DFT results

crystal, case, theory, remark, "E_IS − E(DB⁰) − E(H2O, gas) [eV]"
"near-interface dangling-bond defect on a C atom bonded to three Si atoms, in SiO2 on the polar (0001)/(000-1) surfaces of 4H-SiC", "0.8 Å into the 4H-SiC from interface 2, the C face, (000-1), of 4H-SiC against SiO2, total charge 0, reaction: C• + H2O → C-OH + H", RPBE, "one path at one site in one model; the released atom ends up bonded, not free; an end point may not be fully relaxed; the path dips below its start; not checked against measurements", 0.24